DFT results

According to TPSS, Nb2Zr4C3N3 (P-3m1) (P-3m1 ordering, 33% unlike pairs) (remark: doubtful: it includes the strain energy of another functional's geometry) has a formation energy per atom of -1.26 eV atom⁻¹.
At the DFT (PBEsol) level, La2SiGeO7 (Cm) shows a formation energy per atom of -2.95 eV atom⁻¹.
According to DFT (PBE), Cd2Mg2SSeTe2 (Pmm2) has a formation energy per atom of -0.79 eV atom⁻¹.
At the PET-OMat-S (machine-learned potential) level, Nb2Ti5N7 (C2/m) (C2/m ordering, 33% unlike pairs) shows a formation energy per atom of -1.54 eV atom⁻¹.